Computed values

monoclinic In2Na2SiS6 (space group Cc, #9) by DFT (r2SCAN) -> density 2.98 g cm⁻³, E_compound − E_competing phases -17 meV per atom, E_coh per atom 3.69 eV/atom; vs observed: density 3.065 g/cm³ (monoclinic, single crystal, X-ray density)
orthorhombic Ga4La2O9 (space group Pbam, #55) by r²SCAN+rVV10 -> density 5.95 g cm⁻³, E_compound − E_competing phases 114 meV per atom, E_coh per atom 5.71 eV/atom
SrMg2Sb2 (space group P-3m1) by DFT (r2SCAN) -> density 4.15 g cm⁻³, E_compound − E_competing phases -119 meV per atom, E_coh per atom 3.00 eV/atom; vs observed: density 4.2 g/cm³ (Al2CaSi2 type, X-ray density)
tetragonal ordered Mg0.25Cd0.25Zn0.5S (space group I-42m, #121) by DFT (r2SCAN) -> density 3.80 g cm⁻³, E_compound − E_competing phases 23 meV per atom, E_coh per atom 3.27 eV/atom
monoclinic Ag2GeSeS2 (space group Cc, #9) by r²SCAN+rVV10 -> density 5.22 g cm⁻³, E_compound − E_competing phases 24 meV per atom, E_coh per atom 3.46 eV/atom
rhombohedral Ga2Co3 (space group R-3m, #166) by DFT (r2SCAN) -> density 8.07 g cm⁻³, E_compound − E_competing phases 68 meV per atom, E_coh per atom 4.05 eV/atom, density of states at the Fermi level 0.84 per eV per atom
cubic LaRa2AsO6 (space group Fm-3m, #225) by DFT-PBEsol -> density 8.39 g cm⁻³
rhombohedral PtTe (space group R-3m, #166) by rev-vdW-DF2 -> density 11.57 g cm⁻³, E_compound − E_competing phases -6 meV per atom, density of states at the Fermi level 0.49 per eV per atom